Simulation summary

orthorhombic ordered Zr₀.₅Ti₀.₅GeO₄ (space group Immm), under 10 GPa
functional: DD-r2SCANH
theoretical energy gap: 4.0 eV

rhombohedral YInS₂ (space group R-3m)
functional: PET-OMAD-S (machine-learned potential)
C44: 24.83 GPa
isotropic Poisson ratio (VRH): 0.268
aggregate compressional wave velocity VP: 4.277 km s⁻¹
aggregate shear-wave velocity VS: 2.409 km s⁻¹
θD^el: 274.5 K

orthorhombic Ag₂HgGeSe₂Te₂ (space group Fmm2)
functional: LDA
formation energy from the elements: -0.1 eV/atom

cubic PdSb₂ (space group Fm-3m)
functional: PBEsol
remark: without LO-TO splitting
maximum zone-center phonon frequency (no LO-TO splitting): 124 cm^-1